Simulation summary

Q: What does DFT (PBE) give for tetragonal Ti₂CaSr₂O₇ (I4mm) (+0.75% shear deformation between [001] and [110]) (remark: doubtful: the cells may differ in a second way, such as a distortion that only some of them made, so their differences needn't come from the stated change)?
A: The ⟨d_NN⟩ is 2.076 Å, the minimum distance from Sr to its nearest neighbors is 2.397 Å and the first-shell Sr bond distance (max.) is 2.831 Å.

Task: estimate the PBE+D3(BJ) result for trigonal MoSnTeO₈ (P3m1).
Answer: ρ 4.332 g cm⁻³, ⟨d_NN⟩ 1.813 Å, lattice parameter along the a axis 5.795 Å, c-axis length 6.197 Å and average distance from the Sn site to its 6 nearest neighbors 2.042 Å